Calculated properties

When a C atom (bonded to H and 2 C) of intact adsorbed 2,2,6,6-tetramethyl-3,5-heptanedione (enol) on amorphous Al2O3 with 7.2 OH groups/nm² (coverage = 0.45/nm2) is calculated with HSE06 ΔSCF on r2SCAN+rVV10 geometries (remark: not checked against measurements; one small patch, and a learned potential made the glass; the surface is metastable, as it has a lower form), the core-level C 1s binding-energy shift (relative to C bonded to H and 2 C in gaseous Hthd) is 0.35 eV.

We ran HSE06 on r2SCAN geometries on a Zn atom (bonded to 4 O at 1.93 to 2.01 Å) in non-crystalline Ga-Zn oxide of metal composition Ga:Zn = 1:2 (defect-free, melt-quenched sample 6) (remark: such values missed their lab check; a learned potential made the glass) and found that its QCC C_Q for Zn-67 is 7.5 MHz.

We ran DFT (r2SCAN) on an O atom (bonded to 3 In and 1 Ga; 3.15 Å from the defect) at an O vacancy (charge +2; the missing O was bonded to 4 In; nearest metals In at 2.2 Å, In at 2.4 Å, In at 2.5 Å, In at 2.5 Å and In at 3.0 Å) in amorphous phase of In-Ga-Zn-O with 3:2:1 cation stoichiometry (remark: such values missed their lab check; a learned potential made the glass) and found that its nuclear quadrupole coupling constant C_Q of ¹⁷O is -1.98 MHz and its quadrupolar asymmetry parameter η_Q is 0.53.

When an ordered monolayer of the thiol C12H26S (R-SH → RS* + ½ H2, R = dodecyl) on bare θ-TaN(0001), ending in Ta (5.38 molecules per nm², 2 per cell) is calculated with rev-vdW-DF2 (remark: this kind of calculation missed its lab check; such tilts were far too large), the average tail tilt angle from the surface normal is 24.5 °.